Computed values

Calculations on orthorhombic MoFeB (Pnma) with r²SCAN yield a DOS at the Fermi level of 0.50 per eV per atom.
Calculations on Y3IrAu2In3 (P-62m) with r²SCAN yield a ρλ along the worst axis of 32.8 ×10⁻¹⁶ Ω m².
Calculations on wurtzite-stannite Cu<sub>2</sub>CdSiS<sub>4</sub> with r²SCAN yield a mean Cu Bader volume of 13.9 Å3, a mean Cd Bader volume of 19.1 Å3, a mean Si Bader volume of 6.1 Å3 and a mean S Bader volume of 25.0 Å3.
With r²SCAN, we obtain for tetragonal MgPtIn<sub>4</sub> (I4/mcm) an imaginary dielectric function ε<sub>2</sub> (interband only) at 0.5 eV of 106, an imaginary dielectric function ε<sub>2</sub> (interband only) at 0.75 eV of 52, an imaginary dielectric function ε<sub>2</sub> (interband only) at 1 eV of 35, an imaginary dielectric function ε<sub>2</sub> (interband only) at 1.25 eV of 25, an imaginary dielectric function ε<sub>2</sub> (interband only) at 1.5 eV of 26 and an imaginary dielectric function ε<sub>2</sub> (interband only) at 2 eV of 32.